Crystal & Space group & Functional & DOS within ~0.4 eV of EF [states/eV per atom] \\
\hline
LaPdGe₂Si & I4mm, No. 107 & MS-PBEl & 0.275 \\